DFT results

Q: What does GGA-PBE give for a (110) film of Y2Si2O7 (about 11 Å thick, with S for the outermost O)?
A: The average distance from each atom to its closest neighbor is 1.775 Å, the thickness excluding van der Waals radii is 10.86 Å and the nearest-neighbour separation between a substitutional atom and the host film is 2.142 Å.

Q: What does GGA-PBE give for TiVCo₂Si₂(010) (P2₁/m) (3.6 Å thick film)?
A: The average distance from each atom to its closest neighbor is 2.299 Å, the z_max − z_min of the slab's atomic positions is 2.399 Å and the minimum atomic pair distance r_min is 2.205 Å.